crystal & symmetry & method & result \\
\hline
Ba$_2$OF$_2$ & Ibam, #72 & r2SCAN with spin–orbit coupling & magnitude of the valence-band spin splitting 0.00 meV; valence-band spin-splitting strength α$_v$ 0.00 eV Å; spin-orbit-induced spin splitting in the conduction band 0.00 meV; spin-splitting parameter α of the conduction band 0.00 eV Å \\
RbBiNb2O7 & Pmc21 & r2SCAN with spin–orbit coupling & magnitude of the valence-band spin splitting 18 meV; spin-orbit-induced spin splitting in the conduction band 0.00 meV; spin-splitting parameter α of the conduction band 0.09 eV Å \\
KBaYSi2O7 & P21/c & r2SCAN with spin–orbit coupling & magnitude of the valence-band spin splitting 0.00 meV; valence-band spin-splitting strength α$_v$ 0.00 eV Å; spin-orbit-induced spin splitting in the conduction band 0.00 meV; spin-splitting parameter α of the conduction band 0.00 eV Å \\
Bi$_2$InLiCs$_2$ & Ibam, #72 & r2SCAN with spin–orbit coupling & magnitude of the valence-band spin splitting 0.00 meV; valence-band spin-splitting strength α$_v$ 0.00 eV Å; spin-orbit-induced spin splitting in the conduction band 0.00 meV; spin-splitting parameter α of the conduction band 0.00 eV Å \\
Bi$_2$LaIO$_8$ & Cmmm, #65 & r2SCAN with spin–orbit coupling & magnitude of the valence-band spin splitting 0.00 meV; valence-band spin-splitting strength α$_v$ 0.00 eV Å; spin-orbit-induced spin splitting in the conduction band 0.00 meV; spin-splitting parameter α of the conduction band 0.00 eV Å \\
VLaCa$_2$N$_4$ & Pmn2$_1$, #31 & r2SCAN with spin–orbit coupling & magnitude of the valence-band spin splitting 0.00 meV; valence-band spin-splitting strength α$_v$ 0.12 eV Å; spin-orbit-induced spin splitting in the conduction band 0.00 meV \\
W$_2$UAg$_2$O$_{10}$ & Pnma, #62 & r2SCAN with spin–orbit coupling & magnitude of the valence-band spin splitting 0.00 meV; valence-band spin-splitting strength α$_v$ 0.00 eV Å; spin-orbit-induced spin splitting in the conduction band 0.00 meV; spin-splitting parameter α of the conduction band 0.00 eV Å \\
MgCd4Te5 & I-4m2 & r2SCAN with spin–orbit coupling & magnitude of the valence-band spin splitting 0.00 meV; spin-orbit-induced spin splitting in the conduction band 0.00 meV \\
C$_2$H$_9$Ag$_2$N$_2$S$_3$Sb & Pc, #7 & r2SCAN with spin–orbit coupling & magnitude of the valence-band spin splitting 8 meV; spin-orbit-induced spin splitting in the conduction band 25 meV \\
Cs$_2$V$_2$O$_6$·H$_2$O & Pbcm, #57 & r2SCAN with spin–orbit coupling & magnitude of the valence-band spin splitting 0.00 meV; valence-band spin-splitting strength α$_v$ 0.00 eV Å; spin-orbit-induced spin splitting in the conduction band 0.00 meV; spin-splitting parameter α of the conduction band 0.00 eV Å \\
Ca2HgAsP & Cmc21 & r2SCAN with spin–orbit coupling & magnitude of the valence-band spin splitting 0.00 meV; valence-band spin-splitting strength α$_v$ 0.24 eV Å; spin-orbit-induced spin splitting in the conduction band 0.00 meV; spin-splitting parameter α of the conduction band 0.16 eV Å \\
GaCaBaF$_7$ & P2/c, #13 & r2SCAN with spin–orbit coupling & magnitude of the valence-band spin splitting 0.00 meV; valence-band spin-splitting strength α$_v$ 0.00 eV Å; spin-orbit-induced spin splitting in the conduction band 0.00 meV; spin-splitting parameter α of the conduction band 0.00 eV Å \\